Crystal & Symmetry & Functional & Magnetic moment per atom [μB per atom] \\
\hline
IrCoGe2 & Pmn2_1, orthorhombic & DFT-r2SCAN & 0.00 \\
Sb8Te & R3, rhombohedral & r2SCAN+D4 & 0.00 \\
Ga4CuNa3Si8O24 & P2, monoclinic & DFT-r2SCAN & 0.00 \\
CuNi6Mn4Ge6 & Im-3m, cubic & DFT-r2SCAN & 0.00 \\